ordered Cd0.25Zn0.75Pt (space group #139) by DFT (LDA) -> computed bandgap 0.00 eV
HfTa4W5 (space group #123) by DFT (r2SCAN) (remark: doubtful: two programs disagree under PBEsol) -> index of refraction n for 589 nm light 2.568, 589 nm extinction coefficient 2.640, 193 nm extinction coefficient 3.392